Relaxed structures from a DFT study of SiH2(NHtBu)2 adsorbed on bare In0.5Ga0.5As(110)

They can include metastable forms and reference structures, such as a clean host or a free molecule. Learned potentials proposed many of the starting structures, and made any amorphous part.

A slab (As40C8Ga20H22In20N2Si), relaxed in r2SCAN+rVV10 with the first 32 atoms held:
113
Lattice="14.3476 0 0 -4.7253 13.5471 0 0 0 33" pbc="T T F"
As 2.444 0.86 5
As 12.024 4.247 5
As 7.255 7.634 5
As 2.487 11.021 5
As 9.668 0.518 5.185
As 4.9 3.905 5.185
As 0.132 7.292 5.185
As 9.711 10.679 5.185
In 9.822 3.061 5.726
In 5.054 6.448 5.726
In 0.286 9.835 5.726
In -4.482 13.222 5.726
Ga 2.691 3.124 5.833
Ga -2.077 6.511 5.833
Ga 7.503 9.898 5.833
Ga 2.734 13.285 5.833
As 5.932 0.875 7.337
In 13.05 3.345 7.277
As 1.163 4.262 7.337
In 8.282 6.731 7.277
As 10.743 7.649 7.337
In 3.514 10.118 7.277
As 5.975 11.035 7.337
In -1.255 13.505 7.277
Ga 5.899 3.35 7.38
Ga 1.131 6.737 7.38
Ga 10.71 10.124 7.38
Ga 5.942 13.51 7.38
As 13.013 0.725 7.492
As 8.245 4.112 7.492
As 3.476 7.498 7.492
As -1.292 10.885 7.492
As 9.572 0.826 9.442
As 4.782 4.215 9.438
As 0.022 7.586 9.436
As 9.588 10.998 9.429
As 2.264 0.675 9.521
In 2.326 3.296 9.472
Ga 9.482 3.309 9.48
As 11.847 4.07 9.532
Ga 4.714 6.698 9.486
In 11.901 6.694 9.485
As 7.078 7.464 9.529
Ga -0.043 10.067 9.472
In 7.128 10.089 9.493
As 2.321 10.842 9.533
In 2.386 13.468 9.475
Ga 9.517 13.481 9.517
As 8.28 4.236 11.45
As -1.215 10.971 11.444
As 3.555 7.609 11.484
Ga -1.271 13.426 11.546
As 5.791 0.699 11.595
As 13.136 0.824 11.561
Ga 13.042 3.28 11.562
As 1.043 4.057 11.611
Ga 8.258 6.699 11.58
As 10.597 7.502 11.613
Ga 3.503 10.076 11.587
In 5.821 3.325 11.716
In 1.104 6.679 11.684
In 10.653 10.143 11.692
As 5.849 10.867 11.651
In 5.937 13.496 11.702
Ga -2.183 6.437 13.109
Ga 2.619 13.181 13.107
Ga 2.568 2.967 13.186
In 9.775 3.089 13.202
Ga 7.444 9.808 13.151
In 0.294 9.857 13.22
In 5.063 6.468 13.258
In -4.528 13.429 13.581
As 2.708 0.601 13.735
As 12.12 4.085 13.73
As 7.42 7.455 13.781
As 2.637 10.844 13.778
As 9.389 0.633 13.942
As -0.118 7.384 13.943
As 4.631 4.007 13.996
As 9.494 10.812 13.953
H 0.911 3.054 14.475
H 12.88 1.591 15.153
H 7.67 12.456 15.399
N 13.75 1.22 15.546
Si 0.487 2.611 15.852
H 1.603 5.821 15.99
H 11.308 0.106 16.111
H -0.949 4.376 16.241
H -4.222 12.341 16.269
C 7.458 13.03 16.303
H 1.677 2.104 16.559
C 13.374 0.331 16.728
N -0.192 3.905 16.723
H 2.528 4.498 16.728
C 1.842 5.325 16.934
H -0.596 6.548 16.991
H 7.204 12.323 17.095
C -4.503 13.005 17.089
H 1.092 0.058 17.363
C 0.561 4.827 17.613
H 2.37 6.037 17.574
H 12.174 1.873 17.69
C 12.964 1.165 17.943
C -0.355 6.01 17.911
H 9.586 12.378 17.944
H -0.546 1.728 18.353
H -1.284 5.667 18.372
H 0.132 6.708 18.593
H 12.593 0.495 18.722
H 1.523 3.222 18.724
C 0.908 4.104 18.914
H 0 3.79 19.431
H 1.472 4.765 19.574

A slab (As40C8Ga20H22In20N2Si), relaxed in r2SCAN+rVV10 with the first 32 atoms held:
113
Lattice="14.3476 0 0 -4.7253 13.5471 0 0 0 33" pbc="T T F"
As 2.444 0.86 5
As 12.024 4.247 5
As 7.255 7.634 5
As 2.487 11.021 5
As 9.668 0.518 5.185
As 4.9 3.905 5.185
As 0.132 7.292 5.185
As 9.711 10.679 5.185
In 9.822 3.061 5.726
In 5.054 6.448 5.726
In 0.286 9.835 5.726
In -4.482 13.222 5.726
Ga 2.691 3.124 5.833
Ga -2.077 6.511 5.833
Ga 7.503 9.898 5.833
Ga 2.734 13.285 5.833
As 5.932 0.875 7.337
In 13.05 3.345 7.277
As 1.163 4.262 7.337
In 8.282 6.731 7.277
As 10.743 7.649 7.337
In 3.514 10.118 7.277
As 5.975 11.035 7.337
In -1.255 13.505 7.277
Ga 5.899 3.35 7.38
Ga 1.131 6.737 7.38
Ga 10.71 10.124 7.38
Ga 5.942 13.51 7.38
As 13.013 0.725 7.492
As 8.245 4.112 7.492
As 3.476 7.498 7.492
As -1.292 10.885 7.492
As 9.566 0.826 9.437
As 4.763 4.216 9.422
As 0.03 7.586 9.447
As 9.587 11.007 9.423
As 2.275 0.698 9.528
In 2.294 3.323 9.534
Ga 9.493 3.312 9.481
As 11.864 4.062 9.537
Ga 4.699 6.697 9.492
In 11.916 6.682 9.466
As 7.064 7.457 9.524
Ga -0.046 10.073 9.479
In 7.132 10.081 9.485
As 2.322 10.831 9.536
In 2.383 13.456 9.472
Ga 9.531 13.489 9.481
As -1.217 11.014 11.447
As 13.112 0.843 11.478
As 8.295 4.217 11.451
As 3.541 7.59 11.506
As 5.829 0.695 11.61
Ga 13.062 3.325 11.595
Ga 8.248 6.68 11.562
As 10.571 7.511 11.557
Ga 3.501 10.058 11.592
As 5.845 10.856 11.636
Ga -1.245 13.481 11.562
In 5.824 3.318 11.667
As 1.074 4.035 11.745
In 1.079 6.664 11.712
In 10.668 10.124 11.666
In 5.931 13.486 11.689
Ga -2.225 6.487 13.072
Ga 7.425 9.779 13.128
Ga 2.67 13.188 13.13
In 9.8 3.092 13.224
In 5.085 6.434 13.247
In 0.294 9.896 13.216
In -4.446 13.243 13.258
Ga 2.437 3.048 13.603
As 12.114 4.166 13.739
As 2.667 0.599 13.761
As 7.429 7.437 13.77
As 2.648 10.843 13.783
As -0.18 7.44 13.932
As 9.456 0.622 13.967
As 4.722 3.964 13.959
As 9.481 10.76 13.951
H -0.5 1.812 14.282
H 0.566 4.218 14.917
N 1.134 3.486 15.363
H 2.99 5.447 15.374
Si -0.061 2.159 15.663
H 1.46 6.169 15.896
H 8.261 12.526 16.098
H 1.479 0.461 16.209
C 2.281 5.515 16.199
H 13.113 2.647 16.41
H 3.66 3.102 16.362
N 0.599 0.849 16.524
C 1.763 4.14 16.599
H 12.24 0.414 16.825
H -3.801 11.764 16.822
H 2.792 5.973 17.047
C 8.162 13.103 17.02
C 2.889 3.254 17.118
H -0.153 4.891 17.31
H 2.509 2.283 17.434
C 9.536 13.545 17.531
C 0.707 4.333 17.688
C -3.928 12.321 17.753
H 7.661 12.474 17.761
H 3.356 3.739 17.977
H 0.361 3.385 18.098
H -2.943 12.619 18.122
H 1.147 4.905 18.508
H 9.967 11.653 18.488
H 13.446 1.631 18.711
C -0.252 0.764 18.845
H 0.716 1.105 19.216
H 13.64 0.124 19.603

A slab (As40C8Ga20H22In20N2Si), relaxed in r2SCAN+rVV10 with the first 32 atoms held:
113
Lattice="14.3476 0 0 -4.7253 13.5471 0 0 0 33" pbc="T T F"
As 2.444 0.86 5
As 12.024 4.247 5
As 7.255 7.634 5
As 2.487 11.021 5
As 9.668 0.518 5.185
As 4.9 3.905 5.185
As 0.132 7.292 5.185
As 9.711 10.679 5.185
In 9.822 3.061 5.726
In 5.054 6.448 5.726
In 0.286 9.835 5.726
In -4.482 13.222 5.726
Ga 2.691 3.124 5.833
Ga -2.077 6.511 5.833
Ga 7.503 9.898 5.833
Ga 2.734 13.285 5.833
As 5.932 0.875 7.337
In 13.05 3.345 7.277
As 1.163 4.262 7.337
In 8.282 6.731 7.277
As 10.743 7.649 7.337
In 3.514 10.118 7.277
As 5.975 11.035 7.337
In -1.255 13.505 7.277
Ga 5.899 3.35 7.38
Ga 1.131 6.737 7.38
Ga 10.71 10.124 7.38
Ga 5.942 13.51 7.38
As 13.013 0.725 7.492
As 8.245 4.112 7.492
As 3.476 7.498 7.492
As -1.292 10.885 7.492
As 9.542 0.846 9.427
As 4.797 4.212 9.435
As -0.004 7.603 9.419
As 9.604 10.984 9.438
As 2.284 0.658 9.541
In 2.342 3.281 9.466
Ga 9.482 3.331 9.492
As 11.846 4.092 9.521
Ga 4.742 6.699 9.476
In 11.873 6.716 9.535
As 7.115 7.445 9.547
Ga -0.076 10.085 9.496
In 7.15 10.065 9.463
As 2.287 10.844 9.518
In 2.361 13.468 9.486
Ga 9.531 13.469 9.48
As 13.078 0.868 11.443
As 3.549 7.605 11.44
As 8.336 4.239 11.505
As 5.787 10.884 11.546
As -1.226 10.96 11.519
As 5.802 0.694 11.641
Ga 13.035 3.34 11.565
As 1.052 4.056 11.6
In 1.099 6.671 11.626
Ga 8.32 6.718 11.618
Ga 3.465 10.068 11.553
Ga -1.265 13.429 11.602
In 5.878 3.324 11.691
In 10.64 10.073 11.708
In 5.903 13.496 11.667
As 10.678 7.448 11.75
Ga 2.613 3.011 13.129
Ga 7.319 9.85 13.071
Ga 2.66 13.164 13.128
In 9.868 3.04 13.225
In 5.035 6.467 13.222
In -4.497 13.284 13.213
In 0.32 9.79 13.26
Ga -2.266 6.494 13.602
As 2.59 0.666 13.788
As 12.216 4.016 13.764
As 7.353 7.528 13.758
As 2.66 10.822 13.765
As 0.045 7.297 13.927
As 9.344 10.832 13.915
As 9.444 0.585 13.961
As 4.668 4.001 13.964
H -2.287 9.559 14.414
H 10.186 7.606 14.913
H 10.038 4.891 15.247
N 11.079 7.371 15.366
H 8.743 5.981 15.774
Si -2.534 8.986 15.763
C 9.659 5.475 16.086
H 12.412 5.149 16.271
H -0.444 8.187 16.359
H 0.181 11.155 16.37
H 10.826 9.814 16.471
C 10.71 6.474 16.554
N -1.157 8.801 16.742
H 1.319 9.845 16.718
H 9.419 4.786 16.897
C 11.954 5.752 17.056
C 0.564 10.5 17.158
H 9.252 7.898 17.325
H -1.657 6.459 17.436
H -2.006 11.312 17.586
C 10.101 7.31 17.682
C -0.574 9.682 17.775
H 11.67 5.08 17.868
H 1.055 11.125 17.908
H 10.835 7.982 18.129
C -1.627 10.624 18.345
H 9.744 6.639 18.465
H 0.712 8.088 18.49
H -2.471 10.074 18.765
C -0.023 8.791 18.89
H -1.18 11.221 19.142
H -0.828 8.218 19.354
H 0.467 9.39 19.66

A slab (As40C8Ga20H22In20N2Si), relaxed in r2SCAN+rVV10 with the first 32 atoms held:
113
Lattice="14.3476 0 0 -4.7253 13.5471 0 0 0 33" pbc="T T F"
As 2.444 0.86 5
As 12.024 4.247 5
As 7.255 7.634 5
As 2.487 11.021 5
As 9.668 0.518 5.185
As 4.9 3.905 5.185
As 0.132 7.292 5.185
As 9.711 10.679 5.185
In 9.822 3.061 5.726
In 5.054 6.448 5.726
In 0.286 9.835 5.726
In -4.482 13.222 5.726
Ga 2.691 3.124 5.833
Ga -2.077 6.511 5.833
Ga 7.503 9.898 5.833
Ga 2.734 13.285 5.833
As 5.932 0.875 7.337
In 13.05 3.345 7.277
As 1.163 4.262 7.337
In 8.282 6.731 7.277
As 10.743 7.649 7.337
In 3.514 10.118 7.277
As 5.975 11.035 7.337
In -1.255 13.505 7.277
Ga 5.899 3.35 7.38
Ga 1.131 6.737 7.38
Ga 10.71 10.124 7.38
Ga 5.942 13.51 7.38
As 13.013 0.725 7.492
As 8.245 4.112 7.492
As 3.476 7.498 7.492
As -1.292 10.885 7.492
As 9.586 0.831 9.445
As 4.775 4.219 9.434
As 0.029 7.58 9.439
As 9.588 10.994 9.439
As 2.237 0.691 9.49
In 2.312 3.313 9.492
Ga 9.492 3.316 9.478
As 11.856 4.077 9.532
Ga 4.715 6.701 9.486
In 11.903 6.703 9.491
As 7.078 7.469 9.529
Ga -0.038 10.059 9.467
In 7.126 10.093 9.498
As 2.327 10.84 9.534
In 2.405 13.466 9.462
Ga 9.5 13.475 9.523
As 8.289 4.25 11.44
As -1.217 10.971 11.428
As 5.775 0.706 11.549
As 3.559 7.609 11.489
Ga -1.277 13.425 11.468
As 13.133 0.821 11.583
Ga 13.032 3.277 11.572
Ga 8.267 6.712 11.578
As 10.607 7.508 11.628
Ga 3.507 10.076 11.593
In 5.838 3.33 11.695
As 1.041 4.053 11.659
In 1.105 6.681 11.698
In 10.652 10.152 11.715
As 5.857 10.87 11.664
In 5.927 13.498 11.719
Ga -2.178 6.422 13.125
Ga 2.571 13.18 13.072
Ga 2.625 2.979 13.189
In 9.766 3.088 13.197
Ga 7.464 9.837 13.175
In 0.284 9.856 13.21
In 5.087 6.486 13.257
In -4.485 13.456 13.593
As 2.761 0.595 13.664
As 12.114 4.065 13.737
As 7.441 7.475 13.784
As 2.619 10.853 13.771
As 9.321 0.638 13.921
As 4.684 4.016 13.989
As -0.116 7.39 13.953
As 9.517 10.842 13.997
H 1.263 3.175 14.889
H 13.289 2.022 15.24
H 7.817 12.62 15.4
H 11.467 0.471 15.557
N -0.379 1.405 15.698
H -0.52 4.759 15.965
H 1.944 5.426 15.991
Si 1.081 2.326 16.125
C 7.421 13.359 16.101
H 2.167 1.357 16.326
H -4.312 12.597 16.717
C 13.252 0.614 16.767
H 6.832 12.826 16.849
C -0.552 5.003 17.03
C 1.873 5.615 17.064
H -0.805 6.062 17.104
H 1.646 6.674 17.201
H 11.901 2.223 17.297
C 9.527 13.233 17.446
N 1.136 3.306 17.522
H -1.347 4.419 17.494
H 2.847 5.407 17.514
C 0.79 4.733 17.696
C 12.61 1.553 17.791
H 0.659 0.242 18.009
H 1.882 3.033 18.149
H 9.001 12.585 18.149
H 13.359 2.153 18.305
H 12.059 0.967 18.529
C 0.697 5.016 19.193
H 0.445 6.062 19.37
H -0.07 4.39 19.655
H 1.651 4.813 19.686

The free adsorbate (C8H22N2Si), relaxed in r2SCAN+rVV10:
33
C8H22N2Si
Si 0.818 -0.087 -1.14
H 1.985 -0.401 -0.268
H 1.335 0.151 -2.518
C -2.259 -2.71 -0.856
C -0.85 -2.321 -0.407
C 0.034 -3.572 -0.34
C -0.913 -1.669 0.972
N -0.297 -1.367 -1.379
H -2.701 -3.437 -0.171
H -2.9 -1.829 -0.895
H -2.234 -3.158 -1.852
H 1.044 -3.306 -0.024
H -0.368 -4.304 0.365
H 0.098 -4.047 -1.322
H -1.326 -2.375 1.694
H -1.537 -0.776 0.953
H 0.081 -1.379 1.318
H -0.288 -1.755 -2.313
C 1.047 1.769 1.776
C 0.641 2.325 0.408
C 1.868 2.922 -0.291
C -0.413 3.412 0.599
N 0.042 1.252 -0.404
H 0.175 1.364 2.292
H 1.781 0.969 1.667
H 1.489 2.551 2.397
H 2.637 2.16 -0.438
H 1.592 3.32 -1.269
H 2.305 3.729 0.302
H -1.299 3.003 1.089
H -0.711 3.833 -0.365
H -0.024 4.223 1.216
H -0.851 1.509 -0.797
